r²SCAN+U gives CuCo11O11F (C2/m) a net magnetization of 0.0 Bohr magnetons per atom. r²SCAN gives Ga$_5$Cr(BO$_3$)$_6$ (P-1) (remark: the magnetic order is undecided) a net magnetization of 0.1 Bohr magnetons per atom. r²SCAN predicts that S$_4$O$_{11}$ (P2$_1$) has a net magnetization of 0.0 Bohr magnetons per atom. HSE06 gives AgAl2PSeS (Cmc21) a net magnetization of 0.0 Bohr magnetons per atom. r²SCAN predicts that LaCdB5O10 (P21/c) has a net magnetization of 0.0 Bohr magnetons per atom. HSE06 gives Mg$_2$P$_2$Se$_6$ (C2/m) a net magnetization of 0.0 Bohr magnetons per atom. r²SCAN gives Pt$_4$Sn (Cmmm) a net magnetization of 0.0 Bohr magnetons per atom. r²SCAN gives LuPuO$_4$ (I4$_1$/amd) a net magnetization of 0.5 Bohr magnetons per atom.